Calculated properties

the gas-phase dissociative electron attachment e⁻ + HfCpBr3 → HfCpBr2 + Br⁻ was studied in r2SCAN-D4//ωB97X-D3(BJ) (remark: not checked against measurements), where its thermochemical threshold energy at 0 K equals 1.02 eV.
Within RPBE//r2SCAN+rVV10, the reaction Zn* + 2 Cl* + TMEDA(g) → Zn vacancy + ZnCl2(TMEDA)(g) (TMEDA = tetramethylethylenediamine) at a top Zn atom (originally bonded to 4 Cl) on (100)-oriented δ-ZnCl2 surface (1.82 nm² cell) (remark: not checked against measurements) is found to have an overall reaction energy per atom removed of 0.15 eV.
HF-induced Ti–O bond scission in Ti(OH)3-OSi(OH)3 (a cluster representing titanium silicate) in water (3 further explicit waters, etchant at 1 mol/L, a path on which the metal first binds the new group) was studied in PBE0-D3(BJ)/SMD//B3LYP-D4 (remark: this method missed its lab check; the change with temperature is unreliable; the metal has fewer neighbors than in many solids, so may react far more easily than its film; the metal may hold too few waters; ωB97M-V's barriers on metals are below measured ones; forms with a further bridge, which can be much lower, were left out), where its log10 of the Eyring rate per bond in s⁻¹ (80 °C, 1 mol/L of etchant) equals 8.0.
Within HSE, a Mo interstitial defect (Mo_i) in 4H-carborundum (net spin 1 μB at charge +1 and 0 μB at charge 0) is found to have a mass-weighted displacement ΔQ between the charge states (+1/0) of 1.10 amu^½ Å and a largest displacement of an atom between the charge states (+1/0) of 0.08 Å.
A hydroxyl's O at interstitial H (charge +1) in amorphous multicomponent oxide with In, Ga and Zn cations in a mole ratio of 5:1:6 was studied in LAK with a full core hole on r2SCAN geometries (remark: such values missed their lab check; a learned potential made the glass; some sites include a lasting rearrangement of the glass), where its shift of the onset of the O K-edge absorption (relative to the same atom without the defect, mean over 16 sites) equals 1.96 eV, its shift of the onset of the O K-edge absorption (relative to the same atom without the defect, lowest of 16 sites) equals 1.28 eV, its shift of the onset of the O K-edge absorption (relative to the same atom without the defect, highest of 16 sites) equals 2.55 eV, its scatter (1σ) of the shift of the onset of the O K-edge absorption (over 16 sites) equals 0.30 eV, its shift of the onset of the O K-edge absorption (relative to the same atom without the defect, mean over the 8 sites where it's bonded to 2 In and 1 Zn) equals 1.96 eV and its shift of the onset of the O K-edge absorption (relative to the same atom without the defect, mean over the 5 sites where it's bonded to 1 In and 2 Zn) equals 1.82 eV.
Within PBE0-D3(BJ) on r2SCAN+rVV10 geometries, the reaction Si-O + HF → Si-F + H-O of one molecule with one Si-O bond in amorphous MgSiO3 (at one 1.59 Å bond picked for a low transition state, with the attacked Si bonded to 4 O, and the leaving O to 1 Si and 2 Mg at angles of 90° and 135° to the bond) (remark: a learned potential made the glass; the attacked bond doesn't fully break) is found to have a theoretical gap of the cell at Γ (in the product) of 6.32 eV.
A Ru-on-Ge substitution (Ru_Ge) in rutile germanium oxide (in its lowest form at each charge) was studied in HSE (remark: not checked against measurements), where its relaxation volume (charge -1, Fermi level at the valence band top) equals 5.8 Å³ and its relaxation volume (charge -1, Fermi level at the conduction band bottom) equals -2.6 Å³.
An O atom (bonded to 1 Ga and 2 Zn at 1.78 to 1.97 Å) in amorphous InGaZnO4 of low density (4.75 g/cm³) (defect-free, quenched sample 1) was studied in HSE06 on r2SCAN geometries (remark: such values missed their lab check; a learned potential made the glass), where its quadrupole coupling C_Q of ¹⁷O equals 5.70 MHz.